{"compound": "ordered GaSe0.75S0.25", "system": "sheet", "method": "LAK", "remark": "doubtful", "E_vac − E_CBM [eV]": 3.45}
{"compound": "rhombohedral Mg7SeTe6", "space_group": "R-3m", "method": "PET-OMAD-S (machine-learned potential)", "polycrystalline shear modulus in the Voigt-Reuss-Hill approximation [GPa]": 30.88, "VRH-averaged elastic modulus E [GPa]": 76.80, "single-crystal elastic constant C11 [GPa]": 87.71, "single-crystal elastic constant C12 [GPa]": 28.40, "single-crystal elastic constant C13 [GPa]": 32.22, "single-crystal elastic constant C33 [GPa]": 87.69}